DFT results

When CoO5RuSr (#15) is calculated with r2SCAN+U, the density is 5.28 g/cm³ and the energy above competing phases is 38 meV/atom. We ran DFT (r2SCAN) on SrAlSiN3 (Pmc21) and found that its density is 4.18 g/cm³, its energy above competing phases is 18 meV/atom and its cohesive energy is 5.52 eV/atom. When SrAlSiN3 (orthorhombic, Cmc21) is measured, the density is 4.145 g/cm³ (calculated from X-ray cell).